Simulation summary

hydroxylated monoclinic HfO$_2$ ($\bar{1}$11) facet with 2.3 terminal OH and 2.3 μ-OH groups per nm², C atom (in C6H17HfN2; bonded to 3 H and C; one of 2 alike) of the adsorbed product of the step O-Hf(NEtMe)3* → O-HfH(NEtMe)2* + MeN=CHMe (earlier: Hf(NEtMe)4 binds at O-H and loses NEtMe as HNEtMe), coverage 0.76 per nm²
functional: r2SCAN on r2SCAN+rVV10 geometries
remark: the product may have lower forms
ground-state partial charge on C from Bader analysis: 0.02 e
Bader charge of C with the core hole (hole charge included): -1.11 e
Bader electrons gained by the adsorbate upon core-hole creation (overestimates the charge transfer): 0.11
CLS_max − CLS_min for C 1s over like atoms (initial state): 0.18 eV